Simulation summary

Within DFT-r2SCAN, non-crystalline 62.8In2O3·14.2Ga2O3·23MgO (remark: a learned potential made the glass) is found to have a static dielectric constant of 15.0. Within r2SCAN with HSE06's shift, amorphous Si47N24B15C14 at 2.261 g/cm³ (remark: a learned potential made the glass; this method failed a lab check: refractive index) is found to have a refractive index at 633 nm of 3.108. non-crystalline Zr0.58Al0.42O1.634N0.104 was studied in r2SCAN with HSE06's shift (remark: a learned potential made the glass), where its computed Tauc gap equals 4.52 eV and its refractive index at 633 nm equals 2.057. non-crystalline Ge30Sb22Te48 was studied in DFT-HSE06 (remark: a learned potential made the glass), where its computed gap without tail states equals 1.24 eV. Within r2SCAN+rVV10, amorphous Si67Ge22P11 oxide (remark: a learned potential made the glass) is found to have a density of 2.604 g/cm³, a Young's modulus of 53.2 GPa, a mean coordination of the cations of 4.02, a mean bond length of 1.641 Å and a formation energy of -2.60 eV/atom. Within r2SCAN+rVV10, non-crystalline Ge22Sb23Te55 (remark: a learned potential made the glass) is found to have a density of 5.722 g/cm³, a Young's modulus of 23.7 GPa, a mean coordination of 2.82, a mean bond length of 2.812 Å and a formation energy of 0.0325 eV/atom. Within r2SCAN with HSE06's shift, amorphous Sb42Ge13Se34Te11 (remark: a learned potential made the glass; this method failed a lab check: Tauc gap, between like materials) is found to have a computed Tauc gap of 0.592 eV. non-crystalline 33.3In2O3·34.7HfO2·32ZrO2 was studied in r2SCAN with HSE06's shift (remark: a learned potential made the glass), where its refractive index at 633 nm equals 2.108. non-crystalline Sb40Te15S45 was studied in DFT-r2SCAN (remark: a learned potential made the glass), where its static dielectric constant equals 33.4. amorphous As19Ga13In9Se59 was studied in r2SCAN+rVV10 (remark: a learned potential made the glass), where its density equals 4.707 g/cm³, its Young's modulus equals 21.7 GPa, its mean coordination equals 2.94, its mean bond length equals 2.496 Å and its formation energy equals -0.336 eV/atom. Within DFT-r2SCAN, non-crystalline Si0.36Al0.35Hf0.29O1.327N0.332 (remark: a learned potential made the glass) is found to have a static dielectric constant of 10.3. non-crystalline Si53C40H7 (at.%, mass density 2.543 g cm⁻³) was studied in DFT-r2SCAN (remark: a learned potential made the glass), where its static dielectric constant equals 12.9. Within r2SCAN+rVV10, amorphous As45Ge20Se35 (remark: a learned potential made the glass) is found to have a density of 4.624 g/cm³, a Young's modulus of 24.1 GPa, a mean coordination of 2.84, a mean bond length of 2.450 Å and a formation energy of -0.0285 eV/atom. Within r2SCAN with HSE06's shift, amorphous Zn45In40Ga15 oxide (remark: a learned potential made the glass) is found to have a refractive index at 633 nm of 2.082. non-crystalline Hf0.64Al0.36O0.728N0.728 was studied in r2SCAN with HSE06's shift (remark: a learned potential made the glass), where its computed Tauc gap equals 3.47 eV and its refractive index at 633 nm equals 2.300. amorphous Zn51Al35Ga7Mg7 oxide was studied in r2SCAN+rVV10 (remark: a learned potential made the glass), where its density equals 4.324 g/cm³, its Young's modulus equals 107 GPa, its mean coordination of the cations equals 4.27, its mean bond length equals 1.908 Å and its formation energy equals -2.32 eV/atom.